LDA predicts that ordered Mg0.5Zn0.5O [#156] (+2% biaxial strain in the (11-20) plane) (remark: without LO-TO splitting) has an ω_max(Γ) of 564 cm⁻¹. PBEsol predicts that CaTe (calcium monotelluride) [#194] (remark: without LO-TO splitting) has an ω_max(Γ) of 179 cm⁻¹. PET-MAD-S 1.6 (machine-learned potential) gives As2BIn2N [#156] (remark: without LO-TO splitting) an ω_max(Γ) of 953 cm⁻¹. PET-MAD-S 1.6 (machine-learned potential) predicts that Pb2InSbO6 [P4/mmm] (remark: without LO-TO splitting) has an ω_max(Γ) of 735 cm⁻¹.